DFT results

r2SCAN+rVV10 gives Se-site N in free-standing 1T-SnSe2 single layer (remark: not checked against measurements) a formation energy when neutral (from N2 gas and solid Se) of 2.70 eV.